First-principles data

At the HSE06 ΔSCF on r2SCAN+rVV10 geometries level, a Hf atom (in a molecule with no bond to the surface; bonded to O and 11 C) of intact adsorbed Hf(MeCp)2Me(OMe) on silanol-terminated SiO₂ (α-cristobalite, (101) face) with 4.9 single ≡Si–OH sites per nm² (coverage 0.61 per nm²) (remark: its lab check passed, but had no case like this; its calibration, in a metal, may not carry over; less sure for a transition metal in a compound) shows a Hf 4f7/2 binding energy (referenced to the vacuum level of the adsorbate-free surface, calibrated to one measured line) of 21.03 eV.